At the r²SCAN level, ZnGa4As4S in #8 shows a formation energy of -0.52 eV per atom.
According to r2SCAN+rVV10, Ba4Bi2O in I4mm has a lattice thermal conductivity in its best direction at 300 K by the Boltzmann equation in r2SCAN of 1.61 W/(m K).
According to r2SCAN+U, Ti2WO6 in #8 has a volume of 10.9 Å³ per atom.
According to r2SCAN+rVV10, a (112) slab of zircon-type NbBO4 has a surface energy of 1.22 J/m².
At the r²SCAN level, NaInBr2 in I41/amd shows a calculated Kane energy of the transition across the least direct gap of 1.84 eV.
According to r²SCAN, FeCo2Ni in #123 has a density of 8.81 g/cm³, an energy above competing phases of 66 meV/atom, a cohesive energy of 4.75 eV/atom and a states at Fermi level of 0.71 per eV per atom.
At the r2SCAN+rVV10 level, a (10-13) slab of Ca2LaN2 in #164 shows a work function of 2.97 eV.
According to Boltzmann equation in PET-MAD, on a structure that the potential relaxed and DFT didn't, Zr2Ir2SnTe in #115 (temperature: 300) has a mean lattice thermal conductivity at 300 K by the Boltzmann equation in a learned potential of 9.44 W/(m K), a lattice thermal conductivity in its best direction at 300 K by the Boltzmann equation in a learned potential of 9.55 W/(m K), a lattice thermal conductivity in its worst direction at 300 K by the Boltzmann equation in a learned potential of 9.22 W/(m K), a ratio of the best direction's lattice thermal conductivity to the worst's at 300 K by the Boltzmann equation in a learned potential of 1.04, a mean lattice thermal conductivity with one isotope of each element at 300 K by the Boltzmann equation in a learned potential of 9.70 W/(m K) and a mean width of the phonons, as a share of their frequency, at 300 K by the Boltzmann equation in a learned potential of 0.64 %.
At the r2SCAN+rVV10 level, HoHCl2 in #194 shows a shear modulus of 21 GPa and a Young's modulus of 52 GPa.
According to strained cells' levels (r2SCAN, without spin-orbit coupling), AuAlGeTe4 in #82 (temperature: 600, bands: hse06, carriers: holes, doping: 19) has a holes' deformation potential of 3.0 eV.
At the r²SCAN level, BaCa2 in #227 shows a density of 2.26 g/cm³ and a cohesive energy of 2.04 eV/atom.
According to r²SCAN, a (103) slab of ScRh2In in #139 has a work function of 3.78 eV.
According to B3LYP, tetragonal spinel zinc orthotitanate has a calculated band gap of 4.44 eV. As measured, Zn2TiO4 (cubic inverse spinel, Fd-3m) has an optical gap of 3.44 eV (direct Tauc plot, phase assigned within multiphase powder, diffuse reflectance Tauc plot).
According to HSE06, CuMg14AlO16 in #47 has a calculated band gap of 2.67 eV.
At the rev-vdW-DF2 level, NF3 (nitrogen trifluoride) in #217 shows a formation energy of -0.52 eV per atom.
According to r²SCAN, NdLuSc2O6 in #73 has a volume of 13.7 Å³ per atom.
At the Boltzmann equation in the hybrid HSE06 level, LiZn2GaO4 in I-42m (temperature: 300) shows a mean lattice thermal conductivity at 300 K by the Boltzmann equation in HSE06 of 24.55 W/(m K), a lattice thermal conductivity in its worst direction at 300 K by the Boltzmann equation in HSE06 of 22.45 W/(m K), a ratio of the best direction's lattice thermal conductivity to the worst's at 300 K by the Boltzmann equation in HSE06 of 1.28, a mean width of the phonons, as a share of their frequency, at 300 K by the Boltzmann equation in HSE06 of 1.08 % and a share of the lattice thermal conductivity that is tunnelling between modes at 300 K by the Boltzmann equation in HSE06 of 0.65 %.
At the optB86b-vdW level, r-BN in R3m shows a magnetic moment of 0.00 μB per atom.
At the HSE06 level, KZn4ScO6 in #166 shows a calculated least direct gap of 3.38 eV.
According to r²SCAN, a (201) slab of pyrite-type platinum diarsenide (remark: may be polar) has a surface energy of 1.53 J/m².
According to strained cells' levels (r2SCAN, without spin-orbit coupling), CuZnAuSiTe4 in #82 (temperature: 600, bands: hse06, carriers: electrons, doping: 19) has an electrons' deformation potential of 5.3 eV.
According to the bands' velocities (r2SCAN, with PBEsol's spin-orbit correction), NbW4Ge2Si8 in #139 (spin-orbit: if heavy) has a plasma energy in r2SCAN, with any correction for spin-orbit coupling of 2.98 eV.
At the r²SCAN level, VCoAs in #216 shows a volume of 13.9 Å³ per atom.
At the r²SCAN level, Cu2Pt4SiB2S10 in #17 shows a density of 6.58 g/cm³, an energy above competing phases of 32 meV/atom and a cohesive energy of 4.57 eV/atom.